Simulation summary

Ti2Mo5 (R-3m)
functional: r²SCAN
bulk modulus: 220 GPa

YAg3P2S8 (C2/c, No. 15)
functional: r²SCAN
bulk modulus: 40 GPa

Y5PtCu4 (P4/mmm, No. 123)
functional: r²SCAN
bulk modulus: 82 GPa

TlCuZrS3 (Cmcm)
functional: r²SCAN
bulk modulus: 47 GPa

Ca3Si2O7 (Ima2)
functional: r²SCAN
bulk modulus: 92 GPa

Y2Pd2Cu3 (C2/m, No. 12)
functional: r²SCAN
bulk modulus: 108 GPa

Sr2PtAg3 (Cm, No. 8)
functional: r²SCAN
bulk modulus: 58 GPa

Ba2Cd(BO3)2 (C2/m, No. 12)
functional: r²SCAN
bulk modulus: 88 GPa

CuInSnSe4 (I-4, No. 82)
functional: r2SCAN+rVV10
bulk modulus: 37 GPa

Y2CoPdGe4 (Amm2, No. 38)
functional: r²SCAN
bulk modulus: 111 GPa

LiCrW2O8 (C2/c, No. 15)
functional: r2SCAN+U
bulk modulus: 131 GPa

CuCoTe4 (C2/m, No. 12)
functional: r²SCAN
bulk modulus: 50 GPa

La3Bi2S (P-3m1, No. 164)
functional: r2SCAN+rVV10
bulk modulus: 61 GPa

Ba3AlO4F (Pnma, No. 62)
functional: r²SCAN
bulk modulus: 81 GPa

SrSc2O4 (Cmcm)
functional: r²SCAN
bulk modulus: 155 GPa

YMgZn11 (C2/m, No. 12)
functional: r²SCAN
bulk modulus: 85 GPa

BaAg6As2 (P4/mmm, No. 123)
functional: r²SCAN
bulk modulus: 62 GPa

Ca3Pt6Si2 (Im-3m, No. 229)
functional: r²SCAN
bulk modulus: 133 GPa

Nb4SnC2S (P-6m2, No. 187)
functional: r²SCAN
bulk modulus: 180 GPa

Zr2Ir3In2 (R-3m)
functional: r²SCAN
bulk modulus: 162 GPa

Zr2TiRh2In3 (Amm2, No. 38)
functional: r²SCAN
bulk modulus: 128 GPa

Sr2YNi2GaO7 (Ima2, No. 46)
functional: r2SCAN+U
bulk modulus: 116 GPa

Sc4Ni3Al16 (P4/mmm, No. 123)
functional: r²SCAN
bulk modulus: 105 GPa

Ti4Fe5Ga (P4/mmm, No. 123)
functional: r²SCAN
bulk modulus: 176 GPa